With r2SCAN, we obtain for PbZr3O8 (P1, No. 1) a volumetric mass density of 7.12 g/cm^3, a signed distance to the hull of all other phases (positive above) of 36 meV/atom and an energy of cohesion of 6.56 eV atom⁻¹.